Compound & Symmetry & Case & Functional & Result \\
\hline
NaClF6 & R-3 & - & DFT-HSE06 & atomic volume 13 Å³/atom \\
MnGa4CuSe8 & R3m & +4.5% biaxial strain in the (0001) plane & mBEEF & DOS within ~0.4 eV of E_F 0.179 states/eV per atom; spin polarization near the Fermi level 67.68 %; max. atomic spin moment m_s 3.995 Bohr magnetons \\
Hf2CrPt & P4/mmm & - & DFT-PBEsol & magnetic moment per atom 0.1 μ_B/atom \\
Cs8SeSTe2 & P2/m & on the lattice of Rb8SeSTe2 & r²SCAN50 & computed band gap E_g 4.9 eV \\
C8Br8O2Te2 & P-1 & - & DFT (LDA) & electron band mass 8.56 m0 \\
Al4NiCo2Ru & P4/mmm & +2.4% biaxial strain in the (100) plane & DFT-HSE06 & DOS within ~0.2 eV of E_F 0.220 states/eV per atom; spin polarization near the Fermi level 10.40 %; max. atomic spin moment m_s 1.330 Bohr magnetons \\
Au5Pd4 & I4/mmm & - & SevenNet-0 (machine-learned potential) & elastic tensor component C44 40.67 GPa; polycrystalline Poisson's ratio ν (Hill average) 0.413; polycrystalline P-wave velocity 3.410 km s⁻¹; transverse elastic wave velocity in the polycrystal 1.315 km s⁻¹; Debye temperature from elastic constants 172.9 K \\
Zr2TiSe3Te2S & Cm & - & HSE06+D3(BJ) & computed band gap E_g 0.0 eV \\